| formula | symmetry | case | method | remark | result |
|---|---|---|---|---|---|
| double perovskite Ca<sub>2</sub>IrMgO<sub>6</sub> | - | - | DFT-r2SCAN | - | net moment 0.00 μB per atom |
| Pu4MnFe3Si4 | P-42m | - | DFT-r2SCAN | - | net moment 2.62 μB per atom |
| Rb4GeO3(O2) | P-1 | - | DFT-HSE06 | - | net moment 0.00 μB per atom |
| BaKO<sub>6</sub>TaTi | No. 160 | - | DFT-r2SCAN | - | energy of formation -3.16 eV per atom |
| O<sub>4</sub>ScY<sub>2</sub> | No. 36 | - | DFT-r2SCAN | - | density 5.30 g/cm³; energy above competing phases 100 meV/atom; states at Fermi level 0.19 per eV per atom |
| BaHf9N12 | C2/m | - | r²SCAN+rVV10 | - | volume 14.5 Å³ per atom |
| ReAu11Bi6Sb12Te6 | P-3 | (10-11) surface | the study of adsorption in HSE06+D4 (starting from r²SCAN's structures) | - | adsorption energy of COOH by HSE06+D4 -1.16 eV; adsorption energy of COOH less that of HCOO by HSE06+D4 0.16 eV; adsorption energy of HCOO by HSE06+D4 -1.32 eV |
| CaPbLu7Al7O24 | P1 | - | PBE0 | - | energy of formation -3.19 eV per atom |
| C<sub>2</sub>Hf<sub>2</sub>Sn<sub>2</sub>Ti | No. 166 | - | DFT-r2SCAN | - | shear modulus 82.1 GPa; Young's modulus 205 GPa |
| O<sub>5</sub>Pb<sub>2</sub>U | No. 15 | - | HSE06+D3 | - | calculated band gap with spin-orbit coupling 2.90 eV; energy above competing phases 18 meV/atom |
| Cu<sub>3</sub>NiSr<sub>3</sub> (100) surface | No. 12 | nonmagnetic calculation | DFT-r2SCAN | - | surface energy 0.34 J/m² |
| Cu5Si2S7 | Cc | - | DFT-r2SCAN | - | shear modulus 35 GPa; Young's modulus 93 GPa |
| O<sub>6</sub>Sn<sub>2</sub>Ti | No. 136 | - | DFT-HSE06 | - | calculated least direct gap 3.54 eV; calculated band gap with spin-orbit coupling 3.54 eV |
| As<sub>4</sub>CsGeNb<sub>3</sub> | No. 191 | nonmagnetic calculation | r²SCAN+rVV10 | - | energy of formation -0.47 eV per atom |
| Na6MgCd3Sb2O12 | P2 | - | DFT-r2SCAN | - | energy of formation -1.81 eV per atom |
| AlGaS<sub>2</sub> | No. 15 | neutral missing Ga atom | r²SCAN+rVV10 | - | change of the net moment by a vacancy 0.00 μB |
| BiMg<sub>2</sub>O<sub>6</sub>V | No. 63 | - | DD-r²SCANH with spin-orbit coupling | - | excess of the least direct gap over the band gap by DD-r2SCANH 0.01 eV |
| vacancy-ordered double perovskite Cs<sub>2</sub>I<sub>6</sub>Ti (331) surface | - | - | DFT-r2SCAN | perhaps lowered by a distortion | surface energy 0.09 J/m² |
| Al2Ti3O2N4 | R-3m | - | DFT-r2SCAN | - | energy of formation -2.15 eV per atom |
| Al<sub>4</sub>Cd<sub>3</sub>Se<sub>15</sub>Zn<sub>7</sub> | No. 1 | - | DFT-HSE06 | - | calculated least direct gap 2.80 eV |
| AgF<sub>4</sub>Rb (100) surface | No. 140 | - | r²SCAN+rVV10 | - | surface energy 0.27 J/m² |
| La<sub>2</sub>Ni<sub>2</sub>Se (010) surface | No. 65 | - | RPBE | - | adsorption energy of N by RPBE -0.74 eV |
| Al<sub>11</sub>Cu<sub>2</sub>Pd<sub>24</sub>TaZn<sub>10</sub> (11-20) surface | No. 164 | - | PET-MAD, on structures that it relaxed and DFT didn't | on the TaPd12Cu2Zn4Al5 side of (11−20), next to Al, Pd and Ta | barrier to splitting gaseous N2 by a learned potential, which relaxed the structures 0.37 eV; barrier to splitting adsorbed N2 by a learned potential, which relaxed the structures 1.09 eV; transition-state energy for splitting N2 by a learned potential, which relaxed the structures 0.37 eV |
| Hf<sub>2</sub>LaN<sub>4</sub> | No. 62 | neutral missing N atom | DFT-r2SCAN | - | change of the net moment by a vacancy -4.97 μB |